At the PBE level, In2Ga5AlN8 (P3m1) (-1.6% biaxial strain in the (0001) plane) shows a hole mass (harmonic mean over directions) of 0.571 m_e, an energy relative to the unstrained cell of 7.152 meV/atom and a mean in-plane stress, positive in tension of -5.713 GPa.
At the PBE level, Pb2HfTiO6 (R3m) shows a hole mass (harmonic mean over directions) of 0.702 m_e and an energy relative to the P4/mmm structure of -31.89 meV/atom.
At the LDA level, GaHgInTe4 (I-4) (+2.25% equibiaxial strain in (001)) shows a hole mass (harmonic mean over directions) of 0.138 m_e.
At the PBE level, CdCs4HgTe2 (R-3m) (-1% equibiaxial strain in (0001)) (remark: doubtful) shows a hole mass (harmonic mean over directions) of 0.823 m_e.